Simulation summary

1. cubic cobalt(II,III) oxide, neutral Co vacancy (V(Co)) (4-fold site), 28-atom simulation cell: PBE mean outward NN displacement Δr around the defect 0.079 Å, maximum atomic displacement in the host lattice 0.080 Å
2. rhombohedral Bi2FeAlO6 in R3, No. 146, neutral Bi vacancy (V(Bi)) (site 1 of 2), 30-atom simulation cell: PBE mean outward NN displacement Δr around the defect 0.145 Å, maximum atomic displacement in the host lattice 0.354 Å
3. rhombohedral Li3Ga2 in R-3m, No. 166, neutral Li-on-Ga antisite (Li(Ga)), 35-atom simulation cell: PBEsol mean outward NN displacement Δr around the defect 0.020 Å, maximum atomic displacement in the host lattice 0.071 Å
4. rhombohedral ordered In0.75Ga0.25Se0.5S0.5 in R3m, No. 160, neutral S vacancy (V(S)) (site 2 of 2), 32-atom simulation cell: PBE+D3(BJ) mean outward NN displacement Δr around the defect -0.228 Å, maximum atomic displacement in the host lattice 0.230 Å
5. orthorhombic silver(III) oxide in Fdd2, No. 43, neutral O vacancy (V(O)) (2-fold site), 30-atom simulation cell: PBE mean outward NN displacement Δr around the defect -0.132 Å, maximum atomic displacement in the host lattice 0.159 Å
6. tetragonal Ba2GaTaO6 in P4/mmm, No. 123, neutral O vacancy (V(O)) (next to 1 Ga and 1 Ta), 30-atom simulation cell: PBEsol mean outward NN displacement Δr around the defect -0.190 Å, maximum atomic displacement in the host lattice 0.453 Å
7. tetragonal PbSnO2 in P4mm, No. 99, neutral Pb vacancy (V(Pb)), 32-atom simulation cell: rev-vdW-DF2 mean outward NN displacement Δr around the defect 0.189 Å, maximum atomic displacement in the host lattice 0.190 Å
8. Mg3Sn in P63/mmc, neutral Sn vacancy, 24-atom cell: r2SCAN mean outward NN displacement Δr around the defect -0.027 Å, maximum atomic displacement in the host lattice 0.051 Å
9. orthorhombic TaVO4 in Cmmm, No. 65, neutral O vacancy (Vac(O)) (next to 2 Ta and 1 V), 24-atom simulation cell: PBEsol mean outward NN displacement Δr around the defect -0.068 Å, maximum atomic displacement in the host lattice 0.106 Å
10. trigonal SiGe2 in P3m1, No. 156, neutral Ge vacancy (V(Ge)) (site 6 of 8), 36-atom simulation cell: r2SCAN mean outward NN displacement Δr around the defect -0.351 Å, maximum atomic displacement in the host lattice 0.399 Å
11. cubic TiNbCo4 in F-43m, No. 216, neutral Ti vacancy (V(Ti)), 24-atom simulation cell: PBEsol mean outward NN displacement Δr around the defect -0.042 Å, maximum atomic displacement in the host lattice 0.243 Å
12. orthorhombic lead scandium niobate in Amm2, No. 38, neutral Pb vacancy (V(Pb)), 30-atom simulation cell: PBEsol mean outward NN displacement Δr around the defect 0.234 Å, maximum atomic displacement in the host lattice 0.678 Å
13. D022 tantalum trialuminide, neutral Ta vacancy (V(Ta)), 36-atom simulation cell: PBE mean outward NN displacement Δr around the defect -0.033 Å, maximum atomic displacement in the host lattice 0.133 Å
14. tavorite LiHFePO5, neutral O vacancy (V(O)) (site 5 of 5), 36-atom simulation cell: PBE (remark: not the ground state) mean outward NN displacement Δr around the defect 0.087 Å, maximum atomic displacement in the host lattice 0.887 Å
15. monoclinic ordered W0.375Mo0.625N in Cm, No. 8, neutral N vacancy (V(N)) (site 5 of 6), 32-atom simulation cell: r2SCAN mean outward NN displacement Δr around the defect 0.019 Å, maximum atomic displacement in the host lattice 0.156 Å
16. SnPb4S3Te2 in Cm, neutral Pb vacancy (site 1 of 4), 30-atom cell: rev-vdW-DF2 mean outward NN displacement Δr around the defect 0.029 Å, maximum atomic displacement in the host lattice 0.463 Å